| Crystal | Space group | Case | Functional | Magnetic ions' share of the states at the poorer edge of the gap by DMFT, taken as 0 if there is no gap or a wide band sets it [%] |
|---|---|---|---|---|
| IrMoO6 | P21/c | - | PBEsol+DMFT at 600 K | 0.00 |
| Ba2Mn3CuGe4 | P4/nmm | double counting: fixed, kelvin: 600 | r2SCAN+DMFT at 600 K with a fixed double counting | 0.00 |